SrLa₃V₄O₁₆ (P4̄m2, #115) / r2SCAN / EFG Vzz (Sr): 0.76 ×10²¹ V/m² / EFG asymmetry parameter η at the Sr site: 0.00 / abs(CQ) for Sr: 5.58 MHz / highest NQR transition frequency for Sr: 0.929 MHz
LaPt₂Au₄ (I4/mmm, #139) / r2SCAN / cell volume per atom: 19 A^3/atom
Tl2Ti2O7 (C2/m) / r2SCAN / occupation n_2p per O atom: 4.9 / occupied O 2p band center relative to the valence band maximum: -1.99 eV
Hf₃NiRu₂GaAl₂ (Amm2, #38) / r2SCAN / occupation n_4s per Ga atom: 1.1 / centre of gravity of the occupied Ga 4s states with respect to the Fermi energy: -6.98 eV / occupation n_4p per Ga atom: 2.4 / centre of gravity of the occupied Ga 4p states with respect to the Fermi energy: -3.15 eV / occupation n_3p per Al atom: 2.3 / centre of gravity of the occupied Al 3p states with respect to the Fermi energy: -3.15 eV
Th₂AmO₆ (P3̄m1, #164) / r2SCAN / E_f: -3.8 eV atom⁻¹
TaB3 (C2/m) / r2SCAN / E_f: -0.5 eV atom⁻¹
AuSbSe₃ (C2/m, #12) / r2SCAN+rVV10 / bulk modulus: 27 GPa
Sc₄CN (P2/m, #10) / r2SCAN / free-carrier plasma frequency: 2.61 eV / vF,rms: 2.61 ×10⁵ m/s / electrical resistivity times electron MFP: 19.7 ×10⁻¹⁶ Ω m² / smallest intraband plasma frequency: 2.49 eV / largest intraband plasma frequency: 2.82 eV / ρ0λ along the best axis: 17.3 ×10⁻¹⁶ Ω m²